Task: estimate the HSE06 hybrid DFT result for Zn substituting for Au in Pt2Au2Cu3 (space group P-1) (1 in 8).
Answer: N(E) within ~0.4 eV of E$_{F}$ 0.277 states/eV per atom

Q: What does TPSS give for a substitutional Nb impurity at the Ta site in hexagonal ordered TaW0.5Mo0.5P2 (space group P-6m2) (1/8 substitution)?
A: The N(E) within ~0.4 eV of E$_{F}$ is 0.421 states/eV per atom.

Task: estimate the DFT-LDA result for the LaSb(110) surface (space group No. 123) (14.6 Å slab) (remark: doubtful: it includes the strain energy of another functional's geometry).
Answer: γ$_{surf}$ 0.8 J/m^2

Q: What does DFT (PBEsol) give for a neutral Bi-on-Eu antisite in EuBi$_{2}$O$_{4}$Cl (space group No. 123) (32-atom host supercell)?
A: The N(E) within ~0.4 eV of E$_{F}$ is 0.530 states/eV per atom, the spin polarization ratio near the Fermi energy is 97.92 %, the net spin magnetization integrated over the cell is 18 Bohr magnetons and the maximum site-projected spin moment is 6.069 Bohr magnetons.

Task: estimate the r2SCAN meta-GGA result for the (001) surface of Rh2B (space group Pnnm) (4.7 Å film).
Answer: average nearest-neighbor distance ⟨d$_{NN}$⟩ 2.062 Å, slab thickness d between the centres of the outermost atoms 3.103 Å and shortest nearest-neighbor distance 2.045 Å

Task: estimate the r2SCAN+SOC result for a neutral Ge-site vacancy in Nb$_{6}$PtGe (space group No. 200) (relative to the pure elements, supercell of 32 atoms).
Answer: formation energy E$_{f}$ 3.7 eV

Q: What does DFT-LDA give for the (001) surface of clinopyroxene CaZnGe2O6 (space group C2/c) (7.9 Å film) (remark: doubtful: it includes the strain energy of another functional's geometry)?
A: The γ$_{surf}$ is 1.1 J/m^2.

Task: estimate the DFT (PBEsol) result for neutral interstitial B in GdPd$_{2}$O$_{4}$ (space group No. 88) (28-atom host supercell).
Answer: greatest distance moved by any host atom 0.571 Å

Q: What does HSE06 hybrid DFT give for a (110) film of La2Ti2O7 (about 12 Å thick (on the ordered crystal's own axes), with Se for the outermost O)?
A: The calculated band gap E$_{g}$ is 3.9 eV.

Task: estimate the r2SCAN meta-GGA result for a neutral Sn-on-Zn antisite in RuZnSn$_{4}$ (space group No. 140) (relative to the pure elements, supercell of 24 atoms).
Answer: formation energy E$_{f}$ 1.7 eV

Task: estimate the rev-vdW-DF2 result for Sr$_{5}$InGe$_{2}$ (space group No. 69).
Answer: N(E) within ~0.4 eV of E$_{F}$ 0.750 states/eV per atom

Task: estimate the r2SCAN meta-GGA result for an ultrathin sheet of MgSn$_{3}$O$_{4}$ (space group No. 107) (1 ML) (remark: doubtful: differences from other cells or methods may come from unequal k-meshes, smearings or other settings).
Answer: hole effective mass (harmonic mean over directions) 2.663 m_0

Q: What does revPBE0 give for a neutral Au-site vacancy in FrAuSe (space group No. 63) (24-atom host supercell)?
A: The calculated energy gap between occupied and unoccupied states is 0.000 eV.

Task: estimate the PBEsol+D3(BJ) result for the CuZnTe$_{2}$(11$\bar{2}$0) surface (space group No. 156) (8.3 Å slab) (remark: doubtful: it includes the strain energy of another functional's geometry).
Answer: γ$_{surf}$ 0.7 J/m^2

Q: What does r2SCAN+D3(BJ)-ATM give for a neutral N vacancy (site 4 of 4) in Y6ScGaN8 (space group R-3m) (48-atom cell, from the pure elements)?
A: The formation energy E$_{f}$ is 3.9 eV.

Q: What does GFN1-xTB (tight binding) give for B$_{5}$N$_{2}$P$_{2}$As (space group No. 119)?
A: The bulk modulus B$_{0}$ is 210 GPa.

Q: What does DFT (PBEsol) give for the TiTaW$_{4}$(100) surface (space group No. 65) (4.5 Å slab)?
A: The γ$_{surf}$ is 3.2 J/m^2.

Q: What does r2SCAN+SOC give for a Nb substitutional on Hf in Hf$_{2}$Zr$_{7}$ (space group No. 189) (1-in-6 replacement)?
A: The substitutional energy is 0.4 eV.

Task: estimate the DFT-LDA result for neutral interstitial Si in X2-Sc$_{2}$SiO$_{5}$ (space group No. 15) (relative to the pure elements, supercell of 32 atoms).
Answer: formation energy E$_{f}$ 4.4 eV

Task: estimate the r2SCAN+SOC result for Hf substituting for Sc in ScRuNiZn (space group F-43m) (1 in 8) (remark: doubtful: it includes the strain energy of another functional's geometry).
Answer: substitutional energy -0.5 eV

Task: estimate the r2SCAN meta-GGA result for a Bi substitutional on Se in TaPtSe$_{2}$Te$_{2}$ (space group No. 164) (1-in-8 replacement) (remark: doubtful: it includes the strain energy of another functional's geometry).
Answer: substitutional energy 0.6 eV

Q: What does r2SCAN meta-GGA give for SrZn$_{5}$ (space group No. 191)?
A: The cell parameter a is 5.474 Å and the length of lattice vector c is 4.207 Å.
Experiment gives it a = 5.549, c = 4.283 Å (D2d).

Q: What does HISS give for NaMgCuF$_{6}$ (space group No. 149)?
A: The calculated width of the largest electronic gap close to E$_{F}$ is 5.378 eV, the calculated energy gap between occupied and unoccupied states is 5.008 eV and the maximum site-projected spin moment is 1.349 Bohr magnetons.

Task: estimate the PBEsol+DMFT result for the (100) surface of CoPd2 (space group C2/m) (9.7 Å film).
Answer: largest persistent d-electron local moment in the paramagnet 1.897 Bohr magnetons and maximum equal-time d-shell moment 2.011 Bohr magnetons